DFT results

- ZnTiO3 in Cmc21, #36, (110) facet, 11.8 Å film: HISS electron affinity 3.55 eV
- Ca2Pd2Cu in Immm, #71, (100) facet, 4.2 Å film: GGA-PBEsol surface energy 1.12 J/m2
- Y5Rh2Au in Fmmm, #69, neutral Au on the Y site (AuY) (4-fold site), 32-atom cell, from the pure elements: HSE (remark: doubtful: it includes the strain energy of another functional's geometry) formation energy -0.89 eV
- CrWB8 in Pmmm: GGA-PBEsol formation energy -0.24 eV/atom
- Ba8Ir4AlGa3 in R3m: GGA-PBEsol density of states within about 0.4 eV of the Fermi level 0.928 states/eV per atom, shear modulus (Hill average) 4.51 GPa, Young's modulus (Hill average) 12.51 GPa, elastic constant C11 45.85 GPa, elastic constant C12 33.93 GPa, elastic constant C13 5.90 GPa
- Ti2Fe3Sb2 in R3m: GGA-PBEsol hole mass (harmonic mean over directions) 0.882 m_e, shear modulus (Hill average) 100.5 GPa, Young's modulus (Hill average) 255.3 GPa, elastic constant C11 323.4 GPa, elastic constant C12 122.2 GPa
- Pb5Cd2Se2Te5 in Cm, Sb substituting for Te (site 4 of 5), 1 in 15: HSE (remark: doubtful) net spin moment of the cell 1 μB
- BaIr2PdGa4 in R-3m, #166, (11-20) facet, 4.3 Å film: BEEF-vdW density of states within about 0.2 eV of the Fermi level 0.662 states/eV per atom
- CrAlSe3 in Cmc21, #36: r²SCAN largest spin moment on one atom 3.056 μB
- Ga2O3 in P63/mmc, In substituting for Ga (6-fold site), 1 in 16: DD-PBE0 computed widest gap near the Fermi level 4.318 eV, computed gap between filled and empty levels 4.318 eV; vs experiment: undoped Ga2O3 (C2/m): band gap 4.8 eV (approximate)
- Y3Ir in Pnma, (010) surface, 13.8 Å film: r2SCAN+SOC density of states within about 0.2 eV of the Fermi level 1.114 states/eV per atom
- Mn3SnN in Pm-3m, S substituting for N, 1 in 7: r²SCAN (remark: doubtful) substitution energy 0.36 eV
- Pt5Pd in P4/mmm, #123, Fe on the Pd site (FePd), 1 in 4: HSE (remark: doubtful: the cells may be in different spin or electronic states, so their differences needn't come from the stated change) substitution energy -2.58 eV
- AgRhF4 in P21/c, #14, Pd on the Rh site (PdRh), 1 in 4: r²SCAN net spin moment of the cell 1 μB, largest spin moment on one atom 0.759 μB
- ordered CaPbTe0.5S1.5 in I4/mmm, #139: MACE-MPA-0 (machine-learned potential) formation energy -1.19 eV/atom
- ordered NbSnTe2.5S0.5Se in Cm, #8: r2SCAN+D3(BJ) volume 28.4 Å³/atom
- Sc3C in R-3m, #166, (11-20) facet, 6.5 Å film: MACE-MPA-0 (machine-learned potential) surface energy 1.28 J/m2
- β-Al2TiO5, Ru on the Ti site (RuTi), 16.7% Ru: HSE lattice constant a 3.603 Å, lattice constant b 9.352 Å, lattice constant c 9.635 Å, mean distance from the doped site to its 6 nearest neighbours 1.980 Å, change in volume per atom 0.452 %
- TaNi in P4/mmm, #123, neutral Ta monovacancy (VTa), 32-atom cell: GGA-PBEsol density of states within about 0.4 eV of the Fermi level 0.942 states/eV per atom
- ordered BiAsSe2Te0.75S0.25 in Pm, #6: SCAN0 (remark: doubtful: it includes the strain energy of another functional's geometry) energy of mixing from BiAsSe2Te and BiAsSe2S in the R-3m structure -4.481 meV/atom
- Mn2ZnGa in Fm-3m, #225: LDA (remark: doubtful: it includes the strain energy of another functional's geometry) formation energy 0.22 eV/atom
- V15Co in Cmmm: r²SCAN lattice constant a 5.911 Å, lattice constant b 8.398 Å, lattice constant c 8.360 Å
- Ba2MnNiAs2N in P1: r²SCAN (remark: doubtful) volume 22.0 Å³/atom
- TaMoSi2C4 in P3m1, #156, Sc on the Mo site (ScMo), 1 in 4: rev-vdW-DF2 density of states within about 0.4 eV of the Fermi level 0.352 states/eV per atom
- CaYPt4In2 in P-6m2, #187, neutral interstitial Ca (Ca_{i}), 32-atom cell, from the pure elements: MS1 (remark: doubtful: it includes the strain energy of another functional's geometry) formation energy 0.64 eV
- SrMg2Ag9 in C2/m, #12: HSE density of states within about 0.4 eV of the Fermi level 0.275 states/eV per atom
- RhPt3In, (001)-oriented slab, about 8 Å thick ({110} on the underlying tetragonal axes), with Al for the outermost In: optPBE-vdW computed band gap 0.00 eV
- ordered PbSe0.4Te0.6 in R-3m, #166, (11-20) facet, 8.9 Å film: GGA-PBEsol surface energy 0.33 J/m2
- IrRh4Al5 in P4/mmm, #123, (101) facet, 11.7 Å film: LDA (remark: doubtful: it includes the strain energy of another functional's geometry) surface energy 2.96 J/m2
- YNbAsO in P4/nmm, #129, (100) facet, 7.9 Å film: GGA-PBEsol computed band gap 0.00 eV
- RbNbOBr4 in C2, Ba substituting for Rb, 1 in 4: LDA (remark: doubtful: it includes the strain energy of another functional's geometry) substitution energy -1.96 eV
- Cd4AsSe2I in I-4, #82: HSE formation energy -0.58 eV/atom